Calculated properties

* CuMnGaO4 (P4122): HSE06 magnitude of the largest Mn magnetic moment within atomic spheres 3.02 μ_B, magnitude of the largest Cu magnetic moment within atomic spheres 0.21 μ_B